Computed values

Compound & Symmetry & Functional & Bulk modulus [GPa] \\
\hline
Ru$_{5}$Rh$_{3}$ & Pmm2 & r2SCAN+rVV10 & 328 \\
CaPd$_{4}$Au$_{8}$ & I4/mmm & r2SCAN & 127 \\
La$_{3}$AlO & Pm$\bar{3}$m & r2SCAN & 71 \\
HfZr$_{2}$N$_{3}$ & P$\bar{3}$m1 & r2SCAN & 268 \\
YGeTe$_{3}$ & R$\bar{3}$ & r2SCAN+rVV10 & 24 \\
Ag$_{2}$HgGeTe$_{2}$Se$_{2}$ & C2 & r2SCAN+rVV10 & 33 \\
AgCoF$_{5}$ & C2/c & r2SCAN+U & 34 \\
BaCeN$_{2}$ & P6$_{3}$/mmc & r2SCAN & 114 \\
Zr$_{3}$O$_{3}$N$_{2}$ & Cmcm & r2SCAN+rVV10 & 182 \\
Ca2NiPd2 & Immm & r2SCAN & 78 \\
MgZn$_{4}$Se$_{5}$ & P3m1 & r2SCAN+rVV10 & 63 \\
Ti$_{5}$Al$_{3}$C & P6$_{3}$/mcm & PBEsol & 119 \\
CaY4Hg2Te2 & Cmce & r2SCAN+rVV10 & 60 \\
Zr$_{3}$Ti$_{2}$Si$_{3}$ & P6$_{3}$/mcm & r2SCAN & 139 \\
Heusler Ni$_{2}$MnGe & - & r2SCAN & 174 \\
NdMg4Ga2 & P42/mnm & r2SCAN & 53 \\
NiRu$_{3}$Ga$_{4}$ & Im$\bar{3}$m & r2SCAN+rVV10 & 223 \\
Mg$_{7}$Pt$_{2}$Au$_{2}$ & I4/mmm & r2SCAN & 81 \\
La2Cu2O5 & Pbam & r2SCAN+U & 133 \\
YGaS$_{3}$ & Cmc2$_{1}$ & r2SCAN+rVV10 & 35 \\
Hf$_{3}$Ga$_{3}$C & Fd$\bar{3}$m & r2SCAN & 139 \\
ThCo2Al10 & Cmcm & r2SCAN & 119 \\
Sr3Co(CN)3 & P63/m & r2SCAN & 66 \\
Ca$_{2}$YAu$_{3}$ & Cmcm & r2SCAN+rVV10 & 67 \\